With transition-state theory on optB88-vdW//r2SCAN+rVV10, we obtain for the reaction Ru(dmbd)(CO)2* + H2 → Ru(dmbd)(CO)2(H2) (which leaves the surface) on hydroxylated monoclinic ZrO2(-111), with 4.5 bridging OH per nm², carrying the product of Ru(dmbd)(CO)3 → Ru(dmbd)(CO)2* + CO (1.33 nm² supercell, gas pressure 10 Pa) (remark: not checked against measurements) a Arrhenius activation energy of the reaction from the adsorbed state (250 °C) of 0.71 eV, a log10 of the rate constant of the reaction from the adsorbed state in s⁻¹ (250 °C) of 6.9, a log10 of the reverse rate constant in s⁻¹ (250 °C) of 10.4, a Arrhenius activation energy of desorption of the gaseous product (250 °C) of 0.60 eV, a log10 of the rate constant of desorption of the gaseous product in s⁻¹ (250 °C) of 11.9 and a log10 of the reaction probability per collision (250 °C) of -6.2.
Calculations on the reaction O-H* + Ru(tmm)(CO)3 → O-Ru(CO)3(tmm·H)* (Ru(tmm)(CO)3 = tricarbonyl(trimethylenemethane)ruthenium) at a full inhibitor layer of 3-hexyne (bound by hexyne + H* → C6H11*; 2.7 per nm²), less one molecule per cell, on amorphous WO3 with 4.1 OH per nm² (a model of tungsten's native oxide) (1.46 nm² cell) with r2SCAN+rVV10 (remark: not checked against measurements; one patch of a glass that a learned potential made) yield a transition-state energy (relative to the separated reactants) of 0.61 eV, an activation barrier (from the adsorbed state) of 1.34 eV, a shift of the transition-state energy by the inhibitor (inhibited less uninhibited surface, each at its best site) of 0.39 eV and a reaction energy (from the separated reactants to the adsorbed products) of -0.18 eV.